Calculated properties

compound & system & theory & remark & thermodynamic threshold (T = 0 K) [eV] \\
\hline
dissociative ionization of gaseous Pt(O$_2$CH)$_2$ by electron impact to give Pt(O$_2$CH), rearranged O$_2$CH⁺ and 2 outgoing electrons & - & r²SCAN-D4//ωB97X-D3(BJ) & not checked against measurements & 12.48 \\
the gas-phase dissociative electron attachment e⁻ + InHF → InH⁻ + F & - & PBE0-D3(BJ)//ωB97X-D3(BJ) & not checked against measurements & 3.19 \\
the gas-phase dissociative ionization e⁻ + SiMeCl2 → SiCl2⁺ + CH3 + 2 e⁻ & - & B2GP-PLYP-D3(BJ)//ωB97X-D3(BJ) & not checked against measurements & 11.53 \\
gas-phase dissociative ionization e⁻ + AlH3(NMe3) → AlH2(NMe3) + H⁺ + 2 e⁻ & - & r²SCAN-D4//ωB97X-D3(BJ) & not checked against measurements & 17.19 \\
gas-phase dissociative electron attachment e⁻ + WOCl4(NHMe2) → WCl4(NHMe2) + O⁻ & - & B2GP-PLYP-D3(BJ)//ωB97X-D3(BJ) & not checked against measurements & 4.71 \\
gas-phase DI process e⁻ + MnBr(CO)$_2$ → 2e⁻ + MnBr(CO)⁺ + CO & - & PBE0-D3(BJ)//ωB97X-D3(BJ) & not checked against measurements & 7.98 \\
the gas-phase dissociative electron attachment e⁻ + InMe(NCO) → InMe⁻ + NCO & - & r²SCAN-D4//ωB97X-D3(BJ) & not checked against measurements & 2.41 \\
the gas-phase dissociative ionization e⁻ + SnF3 → SnF2⁺ + F + 2 e⁻ & - & r²SCAN-D4//ωB97X-D3(BJ) & not checked against measurements & 13.67 \\
gas-phase dissociative ionization e⁻ + SiMe(OMe)2 → Si(OMe)2⁺ + CH3 + 2 e⁻ & - & CCSD(T)//ωB97X-D3(BJ) & not checked against measurements & 10.25 \\
the gas-phase dissociative electron attachment e⁻ + Mo(O2CH)3 → Mo(O2CH)2 + O2CH⁻ & - & B2GP-PLYP-D3(BJ)//ωB97X-D3(BJ) & not checked against measurements & 0.67 \\
gas-phase dissociative electron attachment e⁻ + GaH2(NEtMe) → GaH(NEtMe) + H⁻ & - & CCSD(T)//ωB97X-D3(BJ) & not checked against measurements & 2.79 \\
dissociative electron attachment to gas-phase TiClBr yielding TiCl⁻ + Br & - & CCSD(T)//ωB97X-D3(BJ) & not checked against measurements & 3.21 \\
gas-phase ion-pair formation e⁻ + MoCl3(NEt2) → MoCl2(NEt2)⁺ (rearranged) + Cl⁻ + e⁻ & - & PBE0-D3(BJ)//ωB97X-D3(BJ) & not checked against measurements & 7.39 \\
EI fragmentation (CH$_2$SiH$_3$)$_2$ + e⁻ → [SiH$_3$]⁺ + SiH$_3$CH$_2$CH$_2$ + 2e⁻ (gas phase) & parent molecule: 1,4-disilabutane & r²SCAN-D4//ωB97X-D3(BJ) & not checked against measurements & 11.50 \\
gas-phase dissociative electron attachment e⁻ + TeH(SiMe3) → Te(SiMe3)⁻ + H & - & PBE0-D3(BJ)//ωB97X-D3(BJ) & not checked against measurements & 0.56 \\
gas-phase ion-pair formation e⁻ + BMe3(AsH3) → BMe2(AsH3)⁺ + CH3⁻ + e⁻ & - & CCSD(T)//ωB97X-D3(BJ) & not checked against measurements & 9.30 \\